Calculated properties

At the DFT-r2SCAN level, ordered Cs0.5Rb0.5F in Pmmn shows a V/N of 24.4 A^3/atom.